* NaLaZrO$_{4}$ [P4/nmm]: hybrid DFT (HSE06) calculated minimum vertical band gap 5.020 eV
* MgZnSSe [Pmm2]: hybrid DFT (HSE06) calculated minimum vertical band gap 3.149 eV
* In2GaAlSb3As [P1], -1% biaxial strain in the (001) plane: PBEsol0 calculated minimum vertical band gap 1.619 eV, strain-induced change in total energy 1.619 meV per atom, mean in-plane stress σ$_{∥}$ (positive = tensile) -0.898 GPa
* LiTiRhGe [F-43m]: DD-RSH-CAM calculated minimum vertical band gap 2.102 eV
* SrBi$_{2}$O$_{6}$ [P-31m]: hybrid DFT (HSE06) calculated minimum vertical band gap 2.912 eV
* NaLiS [F-43m]: DFT (LDA) calculated minimum vertical band gap 2.940 eV
* ordered K$_{0.5}$Rb$_{0.5}$AgO$_{2}$ [Amm2], external pressure of 5 GPa: r2SCAN0 calculated minimum vertical band gap 3.844 eV
* Al$_{2}$BP$_{3}$ [Imm2]: DFT-PBEsol calculated minimum vertical band gap 0.976 eV
* half-Heusler HfPdSn, under biaxial strain of +1.2% in the (111) plane: hybrid DFT (HSE06) calculated minimum vertical band gap 1.673 eV
* ZrTe$_{2}$S$_{6}$ [C2/m], under biaxial strain of -3% in the (001) plane: r2SCAN+D3(BJ) calculated minimum vertical band gap 1.016 eV
* chalcopyrite beryllium silicon nitride [I-42d], (100) in-plane biaxial strain of +1.5%, no out-of-plane cell relaxation: TPSS calculated minimum vertical band gap 3.598 eV
* cubic silicon nitride, uniaxial strain ε = +4.5% along [111]: DD-r2SCANH calculated minimum vertical band gap 4.899 eV; vs measured: unstrained Si3N4 (c (cubic), Fd-3m): band gap 4.8 eV
* Sn2HfS3Se3 [P3m1]: DD-r2SCANH calculated minimum vertical band gap 2.211 eV
* Ba$_{4}$AsBiO [I4mm], using the Ba$_{4}$SbBiO cell parameters: rev-vdW-DF2 calculated minimum vertical band gap 0.648 eV
* CsScGeBr6 [P312], at 1 GPa: DFT (r2SCAN) calculated minimum vertical band gap 2.967 eV
* Rb3LaBr6 [C2/m]: DD-RSH-CAM calculated minimum vertical band gap 7.588 eV